First-principles data

Calculations on cubic perovskite CdCsF₃ (Pm3̄m) with DFT-r2SCAN yield a mean atomic volume of 17.9 Å³/atom.